DFT results

diplatinum silicide (space group I4/mmm), freestanding 0.77-nm-diameter nanowire oriented along the [001] direction, 18 atoms per unit cell, composition Pt12Si6; r²SCAN (remark: magnetic here, unlike the bulk, perhaps spuriously); mean change in bond length on relaxing from the ideal cut: -1.9 %; largest distance between nuclei across the wire: 6.7 Å
AlSc (space group Pm-3m), freestanding 0.77-nm-diameter nanowire oriented along the [111] direction, 14 atoms per unit cell, composition Al7Sc7; r²SCAN (remark: partly reconstructed from the ideal cut; magnetic here, unlike the bulk, perhaps spuriously); mean change in bond length on relaxing from the ideal cut: -0.6 %; largest distance between nuclei across the wire: 5.5 Å
ditantalum nitride (space group P-3m1), freestanding 1.15-nm-diameter nanowire oriented along the [2-1-10] direction, 24 atoms per unit cell, composition Ta16N8; r²SCAN (remark: magnetic here, unlike the bulk, perhaps spuriously); mean change in bond length on relaxing from the ideal cut: -1.4 %; largest distance between nuclei across the wire: 10.5 Å
PdSi (space group Pnma), free-standing 0.61 nm diameter [001] nanowire, 12 atoms per repeat, as Pd6Si6; r²SCAN; mean change in bond length on relaxing from the ideal cut: -3.5 %; largest distance between nuclei across the wire: 5.2 Å